DFT results

crystal & space group & functional & result \\
\hline
SrNiGe & Pnma & DFT-r2SCAN & nearest neighbours (Ni–Ge) 2.29 Å; nearest neighbours (Sr–Ni) 2.97 Å \\
triclinic C$_{14}$H$_{15}$N$_5$O & P$\bar{1}$, no. 2 & r²SCAN+rVV10 & electron density of states mass 11 m_e; effective density of conduction states at 300 K 9.4e+20 per cm³; distance to the next conduction band 0.07 eV; hole mass 1.8 m_e; hole density of states mass 4.0 m_e; effective density of valence states at 300 K 2e+20 per cm³ \\
monoclinic Na$_2$MgPuS$_4$ & P2/m, no. 10 & DFT-r2SCAN & field gradient Vzz (Mg) 0.20 ×10²¹ V/m²; field gradient's asymmetry (Mg) 0.50; quadrupole coupling size (Mg) 0.984 MHz; highest NQR line (Mg) 0.283 MHz \\
AmIBr & Pnma & r²SCAN+rVV10 & electrons per atom (filled shells, Am 6d) 1.4; electrons per atom (filled shells, Am 5f) 7.0; band centre from the valence band top (filled shells, Am 5f) -0.20 eV; electrons per atom (filled shells, I 5p) 5.2; band centre from the valence band top (filled shells, I 5p) -3.85 eV; electrons per atom (filled shells, Br 4p) 5.3 \\